Calculated properties

With HSE06, we obtain for TmCuW₂O₈ in P2/c (remark: 4f levels left out) a calculated band gap of 2.4 eV.
With DD-r2SCANH with spin-orbit coupling, we obtain for rutile GeO₂ an excess of the least direct gap over the band gap by DD-r2SCANH of 0.00 eV.
With r2SCAN+rVV10, we obtain for NaScGe₂O₆ (110) in C2/c a semilocal electron affinity of 3.22 eV and a semilocal ionisation energy of 7.63 eV.
Calculations on AuAl₃₁Bi₁₆Sb₁₆ (111̄) in C2 with r2SCAN+rVV10 yield a surface energy of 0.7 J/m2.
With r²SCAN, we obtain for rutile HfO2 in P42/mnm a magnetic moment of 0.0 μB/atom.
Calculations on Ge₃N₄ (101̄1) in P31c with r2SCAN+rVV10 (remark: may be polar) yield a surface energy of 2.4 J/m2.
Calculations on OsPdSb₆ (010) in C2/m with r2SCAN+rVV10 yield a surface energy of 1.1 J/m2.
With r2SCAN+rVV10, we obtain for ordered Mg₀.₅Zn₀.₅O in R3̄m a density of 5.36 g/cm³, an energy above competing phases of 38 meV/atom and a cohesive energy of 4.61 eV/atom.
Calculations on ordered W₀.₅Mo₀.₅ in Cmmm with PBEsol yield a mean energy of a set of vacancies of 3.25 eV.
With r²SCAN, we obtain for Ni₅Si in P4/mmm a calculated band gap of 0.0 eV.
With r²SCAN, we obtain for Pu2C3-type Y₂C₃ (310) a surface energy of 1.2 J/m2.
Calculations on YAu in Cmcm with r²SCAN yield a bulk modulus of 90 GPa.